formula; case; functional; remark; result
amorphous 1:2:1 indium-gallium-zinc oxide; "O atom (bonded to 2 Ga and 1 Zn; 3.97 Å from the defect) at interstitial H (charge -1; as a hydroxyl; nearest metals Ga at 2.4 Å, Ga at 2.5 Å, In at 3.1 Å, Ga at 3.3 Å and Ga at 3.3 Å)"; HSE06 on r2SCAN geometries; "such values missed their lab check; a learned potential made the glass; metals trap two of the electrons, and in HSE06 such forms are almost never as stable as charge +1; includes a lasting rearrangement of the glass"; electric quadrupole coupling constant C_Q of the O-17 nucleus 5.22 MHz
the reaction Hf(NH)F3* → Hf(NH)F2* + F* on Hf/N-terminated HfN(100); -; rev-vdW-DF2; this method missed its lab check; forward barrier Ea,fwd, referenced to the adsorbed reactant 1.38 eV